Simulation summary

Q: What does MACE-MPA-0 (machine-learned potential) give for FeB-type TiSi (+3% [010] uniaxial strain, lateral dimensions fixed) (remark: without LO-TO splitting)?
A: The highest Γ-point phonon frequency is 374 cm^-1.

Task: estimate the GGA-PBE result for ordered Ga0.5Al0.5N [P3m1].
Answer: volume 11 Å3/atom

Task: estimate the GGA-PBE result for GaScN2 [R-3m].
Answer: calculated Eg^dir 2.896 eV

Q: What does GGA-PBEsol give for Sc2InAl2N5 [C2/m] ((010) biaxial strain, ε = -0.5%)?
A: The cell length a is 10.06 Å, the unit-cell parameter b is 3.108 Å, the unit-cell parameter c is 7.567 Å, the crystal density is 5.300 g cm⁻³, the mean nearest-neighbour distance is 2.091 Å and the minimum distance from Sc to its nearest neighbors is 2.116 Å.

Q: What does GGA-PBEsol give for In3Ag5O4 [Pm]?
A: The volume is 17 Å3/atom.

Task: estimate the PET-OMat-S (machine-learned potential) result for ordered Nb0.5Ta0.5W [Cmm2].
Answer: B0 229 GPa

Task: estimate the rev-vdW-DF2 result for GeSb2Se2Te2 [R3m] (uniaxial strain ∥ [11-20]: -1%).
Answer: volume 28 Å3/atom

Q: What does PBEsol+D3(BJ)-ATM give for B1 MgS (pressure: 10 GPa)?
A: The static dielectric constant ε0 is 11.
In the lab, MgS (rock salt, Fm-3m) at ambient pressure shows a static permittivity of 11.

Q: What does r²SCAN give for CoNiCu [Imm2] ((100) biaxial strain, ε = +3%)?
A: The average DOS within approximately ±0.2 eV of the Fermi level is 0.997 states/eV per atom, the average electron speed at the Fermi level is 2.791 10⁵ m/s, the spin polarization P close to the Fermi level is -71.47 % and the maximum site-projected spin moment is 1.951 Bohr magnetons.

Task: estimate the GGA-PBEsol result for CdIn2Se4 [Ama2].
Answer: relative energy vs. I-4 ordering 17.08 meV atom⁻¹

Q: What does GGA-PBE give for CsAuAgCl3 [Ama2] ((001) biaxial strain, ε = +3.6%)?
A: The d_max from Au to its first coordination shell is 2.328 Å and the perpendicular strain ε⊥ along the (001) normal is -0.651 %.

Task: estimate the PET-OMat-S (machine-learned potential) result for tetragonal AgGaS2 (+3% (001) biaxial strain, out-of-plane dimension fixed).
Answer: minimum optical phonon frequency ω_min at the Γ point (imaginary modes negative) 40.06 cm^-1

Task: estimate the PET-OMat-S (machine-learned potential) result for NbW2VSi5 [Cm] (remark: without LO-TO splitting).
Answer: highest Γ-point phonon frequency 402 cm^-1

Task: estimate the revPBE result for Ca3Zn4Sb4 [Immm].
Answer: average DOS within approximately ±0.4 eV of the Fermi level 0.253 states/eV per atom

Q: What does r²SCAN give for Si2GeO6 [C2] ((001) biaxial strain, ε = +0.8%)?
A: The d_max from Ge to its first coordination shell is 1.738 Å and the perpendicular strain ε⊥ along the (001) normal is -0.288 %.

Q: What does MACE-MPA-0 (machine-learned potential) give for Cd2ZnTe3 [P63mc]?
A: The ΔE relative to the P3m1 ordered structure (33% unlike pairs) is -0.409 meV atom⁻¹.

Q: What does rSCAN give for Ag [Fm-3m] (remark: doubtful)?
A: The average DOS within approximately ±0.2 eV of the Fermi level is 0.258 states/eV per atom.

Q: What does GGA-PBE give for AuGa3 [Amm2] (+1.5% biaxial strain in the (001) plane)?
A: The average DOS within approximately ±0.2 eV of the Fermi level is 0.366 states/eV per atom.

Q: What does PBE+D4 give for monoclinic NaOH ((001) biaxial strain, ε = -2%)?
A: The calculated band gap is 3.2 eV.

Task: estimate the DFT-LDA result for rock-salt HfN [Fm-3m] (using the ScN cell parameters).
Answer: average DOS within approximately ±0.2 eV of the Fermi level 0.306 states/eV per atom and average electron speed at the Fermi level 10.90 10⁵ m/s

Q: What does GGA-PBEsol give for MgCd3S4 [R3m] (+0.8% uniaxial strain along [0001])?
A: The cell length a is 4.085 Å, the unit-cell parameter c is 40.35 Å, the crystal density is 4.184 g cm⁻³, the mean nearest-neighbour distance is 2.497 Å, the minimum distance from Mg to its nearest neighbors is 2.449 Å and the d_max from Mg to its first coordination shell is 2.473 Å.

Task: estimate the PBE+D3(BJ) result for VSnSe4 [P3m1] (-3% (0001) biaxial strain, out-of-plane dimension fixed).
Answer: magnetization M 0.2 μB per atom

Task: estimate the r2SCAN+rVV10 result for PAsO4 [Pnma].
Answer: CBM effective mass 1.21 m_e

Q: What does GGA-PBEsol give for Ba2FeNbO6 [P4/mmm] (remark: not the ground state)?
A: The volume is 13 Å3/atom.